First-principles data

When Sn replacing Sb (Sn_Sb) in Sr2Pd4P3Sb (No. 115) (1 of 4 replaced) is calculated with rMS-RPBEl (remark: doubtful: it includes the strain energy of another functional's geometry), the ΔE_sub is 0.10 eV. When Si replacing Ge (Si_Ge) (9-fold site) in Ca5Ge3H (No. 69) (1 of 12 replaced) is calculated with r²SCAN, the ΔE_sub is 0.41 eV. When Lu substituting for Ti in Sn2TiO4 (P42/mbc) (1 in 4) is calculated with PBEsol, the ΔE_sub is 0.41 eV. When La substituting for Ba (17-fold site) in Ba3Ag8Ga3 (P-1) (1 in 6) is calculated with MS-PBEl (remark: doubtful: it includes the strain energy of another functional's geometry), the ΔE_sub is -0.72 eV.